r2SCAN+U+rVV10 shifted to the HSE06 gap predicts that KSrTiBr6 [Cc, monoclinic] has a computed absorption onset energy minus bandgap of 0.08 eV, a photon energy hν at the 10 per micron onset of direct absorption of 3.99 eV, a coefficient of direct absorption for 589 nm light of 0.00 per μm and an ideal PCE at 0.5 μm absorber thickness (direct transitions only) of 3.8 %.
r2SCAN+U predicts that Ba2MnO3F [P4/nmm, tetragonal] has a B/G ratio of 2.24, a v_l of 5.02 km s⁻¹, a shear-wave speed c_s of 2.66 km s⁻¹, a Debye-averaged speed of sound of 2.97 km s⁻¹, a Debye temperature of 353 K and a minimal lattice thermal conductivity (k_min) of 0.92 W/m·K.
r²SCAN predicts that Mg7Zn2In2 [C2/m, monoclinic] has a 3d-projected electron count per Zn site in the occupied bands of 10, an occupied Zn 3d band center relative to the Fermi level of -7.65 eV, a 5s-projected electron count per In site in the occupied bands of 1.6, an occupied In 5s band center relative to the Fermi level of -5.57 eV, a 5p-projected electron count per In site in the occupied bands of 3.2 and an occupied In 5p band center relative to the Fermi level of -2.96 eV.
r2SCAN+rVV10 gives CaMgTe2 [R-3m, rhombohedral] a 5s-projected electron count per Te site in the occupied bands of 1.9, a band center ε_5s − E_VBM of occupied Te states of -10.37 eV, a 5p-projected electron count per Te site in the occupied bands of 5.4 and a band center ε_5p − E_VBM of occupied Te states of -1.92 eV.
r²SCAN gives Ac2AgOsO8 [P-1, triclinic] a 4d-projected electron count per Ag site in the occupied bands of 9.2, an occupied Ag 4d band center relative to the Fermi level of -4.53 eV, a 6d-projected electron count per Ac site in the occupied bands of 1.0, an occupied Ac 6d band center relative to the Fermi level of -3.60 eV, a 5f-projected electron count per Ac site in the occupied bands of 0.4 and an occupied Ac 5f band center relative to the Fermi level of -3.03 eV.
r2SCAN+rVV10 gives C9H13NO4 [Cc] a 2p-projected electron count per N site in the occupied bands of 3.9 and a band center ε_2p − E_VBM of occupied N states of -7.61 eV.
r²SCAN gives Cs3Cu2O4 [Cmcm, orthorhombic] a separation of the two highest valence bands in the VBM spin channel of 0.66 eV.
r²SCAN predicts that ScZr4TiSi4 [P4/m, tetragonal] has a V/N of 18.3 Å³ per atom.
r²SCAN predicts that PdBi [P63/mmc] has a width of the hyperbolic region of 0.00 eV and an interband ε_2 averaged over 800–2500 nm of 41.
r²SCAN predicts that Ca5ZnPb3 [P63/mcm, hexagonal] has an average Bader volume per Ca atom of 16.0 Å^3, an average Bader volume per Zn atom of 31.3 Å^3 and an average Bader volume per Pb atom of 52.0 Å^3.
r2SCAN+U gives MgMnIrO6 [P-31c, trigonal] a shortest Mn–O bond length of 1.92 Å, a shortest Ir–O bond length of 1.93 Å and a shortest Mg–O bond length of 2.01 Å.
r²SCAN gives La2Ir4AlSi3 [P-4m2, tetragonal] (remark: metallic, and in good metals electrons carry most of the heat) a B/G ratio of 2.87, a v_l of 4.80 km s⁻¹, a shear-wave speed c_s of 2.34 km s⁻¹, a Debye-averaged speed of sound of 2.63 km s⁻¹, a Debye temperature of 300 K and a minimal lattice thermal conductivity (k_min) of 0.77 W/m·K.